DFT results

transition-state theory on ωB97M-V//r²SCAN+rVV10 predicts that the reaction O-H* + MoO2Cl2 → O-MoO2Cl* + HCl at a full inhibitor layer of butylphosphonic acid (bound by BuPO3H2 + OH* → PC4H10O3* + H2O; 5.4 per nm²) on amorphous Al2O3 with 7.2 OH per nm² (1.11 nm² cell, gas at 10 Pa) (remark: not checked against measurements; from a constrained structure, not a true saddle; one patch of a glass that a learned potential made; the final products' energy is unknown; the reference layer relaxed to a lower form; the slab has a lower form; with estimated vibrations) has a log10 of the net rate per site in s⁻¹, ignoring competing reactions (250 °C) of -47.7, a log10 of the net rate per site in s⁻¹, ignoring competing reactions (400 °C) of -37.1 and a log10 of the net rate per site in s⁻¹, ignoring competing reactions (550 °C) of -30.3. LAK on r²SCAN geometries predicts that an O atom (bonded to 4 In; 2.38 Å from the defect) at an O vacancy holding two H (charge 0; as two H on metals; the missing O was bonded to 4 In; nearest metals In at 2.0 Å, In at 2.2 Å, In at 2.3 Å, In at 2.6 Å and In at 3.7 Å) in glassy In2O3 (remark: such values missed their lab check; a learned potential made the glass) has a quadrupole coupling C_Q of ¹⁷O of -2.88 MHz. r²SCAN+rVV10 gives the etch step XeF2(g) → F (on 3 Ru) + XeF (on 2 Ru) (XeF2 breaking its Xe-F bond) on clean Ru(0001) surface (cell area 1.01 nm²) (remark: not checked against measurements) a reaction energy (from the separated reactants to the product) of -2.86 eV. r²SCAN ΔSCF predicts that a Ga atom (with a share of the trapped electrons; neighbours O at 1.82, 1.92 and 1.96 Å; nearest metal Zn at 2.43 Å; 1.38 Å from the defect) at an O vacancy (charge 0; the missing O was bonded to 2 Ga and 1 Zn; nearest metals Ga at 1.4 Å, Zn at 1.8 Å, Ga at 2.1 Å, Ga at 3.3 Å and Zn at 3.3 Å) in amorphous gallium zinc oxide with an atomic Ga:Zn ratio of 1:1 (remark: not checked against measurements; a learned potential made the glass) has a core-level Ga 2p binding-energy shift (relative to its element's mean in the defect-free film) of -0.37 eV. rev-vdW-DF2 predicts that the reaction Al(N(CH3)2)2(EtCp)* → Al(N(CH3)2)2* + (EtCp)* on Al-terminated RuAl(100) (remark: this method missed its lab check) has an activation barrier from the adsorbed reactant of 0.52 eV and an energy of the transition state relative to the gas-phase reactant of -2.76 eV. HSE06 predicts that an O vacancy near the interface of amorphous HfO2 on amorphous In2O3 (0.3 Å into the amorphous In2O3 from interface 2, total charge 0, reaction: the O vacancy + H2 → 2 H on its cations) (remark: one path at one site in one model; not checked against measurements) has a reverse barrier of 0.89 eV. LAK ΔSCF on r²SCAN geometries gives the metal atom (of those within 4 Å) whose 1s level changes most at an O vacancy (charge +2) in amorphous Ga2O3 (remark: not checked against measurements; a learned potential made the glass; some sites aren't minima in HSE06; some sites include a lasting rearrangement of the glass) a scatter (1σ) of the core-level Ga 2p binding-energy shift (over 16 sites where that is Ga) of 0.45 eV. B2GP-PLYP-D3(BJ)//ωB97X-D3(BJ) gives the gas-phase dissociation GeCl2(NHMe2) → GeCl2 + HNMe2 (remark: not checked against measurements) a bond dissociation energy at 0 K of 1.21 eV.